DFT results

Ni replacing Ge (Ni_{Ge}) in rutile GeO2 [No. 136] (charge -1, spin 1/2, about D2h symmetry, nucleus: Ge with 6 O at 1.85 to 1.92 Å, 2.84 Å from the atom with the most spin, mean of 2 alike) was studied in HSE06, where its ⁷³Ge quadrupolar coupling constant equals -21.5 MHz, its asymmetry parameter η equals 0.86 and its spin density integrated over the atom's Voronoi cell equals 0.000 electrons.

Within ωB97X-D3(BJ), the transition state of the gas-phase abstraction Al(N(CH3)2)3 + NH2 → Al(CH3NCH2)(N(CH3)2)2 + NH3 (on the doublet potential energy surface) is found to have a magnitude of ν_imag of 1116 1/cm, an Al–N bond length (additional bond between the reactants) of 1.93 angstrom, a Mayer bond order of the extra aluminum–nitrogen bond connecting the two reactant fragments of 0.83, a q_Hirshfeld (first reactant fragment) of 0.08 e and a net unpaired spin population on the atoms from the first reactant of 0.88.

A kink in the [011]-oriented step on the (100) surface of Ir [No. 225] (kinked (29 -5 3) surface without reconstruction, kink separation 10.8 Å, terraces of width 9.8 Å, 9-coordinate iridium atom counting bonds up to 3.25 Å) was studied in PBEsol, where its outward relaxation perpendicular to the vicinal surface relative to the bulk-terminated position equals 0.00 angstrom, its average change from bulk in the lengths of bonds to neighboring atoms equals -0.7 % and its ε_d − E_F (occupied states only) equals -3.16 eV.

Within RPBE//r2SCAN+rVV10, the reaction O-H* + Hf(NEtMe)4 → O-Hf(NEtMe)3* + HNEtMe (first ligand exchange) on amorphous Ta2O5 with a surface OH density of 4.7 nm⁻² (computational cell spanning 1.27 nm^2) (remark: r2SCAN+rVV10 missed its lab check on barriers; no saddle was found; one patch of a glass that a learned potential made) is found to have an effective barrier with desorption included (largest climb from any state to a later one along the reaction path) of 0.18 eV.

Cd on Si's site in TiSi2 [Fddd] was studied in r2SCAN (remark: not checked against measurements), where its defect formation energy of dissolved Cd, chemical potentials fixed by bulk Cd and bulk Si equals 2.30 eV.

gaseous Zn(C8H14NO)2 (C8H14NO has SMILES CC([O-])=CC(C)=NC(C)C) (from the crystal with space group Iba2, 4 formula units per primitive cell) was studied in rev-vdW-DF2, where its dipole moment magnitude equals 2.95 D, its lowest ω_harm equals 35 1/cm, its ⟨Zn–O⟩ equals 1.963 angstrom and its ⟨Zn–N⟩ equals 1.986 angstrom.

Within r2SCAN ΔSCF on r2SCAN+rVV10 geometries, a C atom (bonded to 3 H and C; one of 2 alike) of intact adsorbed ZnEt2 on β-Si3N4(10-10) with 4.5 NH2 and 4.5 NH per nm² (coverage 0.76 per nm²) (remark: its lab check passed, but had no case like this) is found to have a C 1s core ionization energy (relative to the vacuum level of the surface with no adsorbate, calibrated using one experimental peak) of 288.63 eV.

Within RPBE//rev-vdW-DF2, the reaction AlH2(Me-amd)* → AlH(Me-amd)* + H* on Al/Cu-terminated η2-CuAl(001) (axes b < c < a) (Me-amd: N,N'-dimethylacetamidinate) (remark: this method puts whole depositions too far uphill) is found to have a reaction energy relative to isolated adsorbed species, without coadsorbate interactions of -0.27 eV.